formula, theory, remark, thermochemical threshold energy at 0 K [eV]
gas-phase dissociative electron attachment e⁻ + MgH(NEtMe) → Mg(NEtMe)⁻ + H, PBE0-D3(BJ)//ωB97X-D3(BJ), not checked against measurements, 1.73
gas-phase dissociative ionization e⁻ + Si(allyl)Cl3 → Si(allyl)Cl2⁺ + Cl + 2 e⁻, B2GP-PLYP-D3(BJ)//ωB97X-D3(BJ), not checked against measurements, 11.72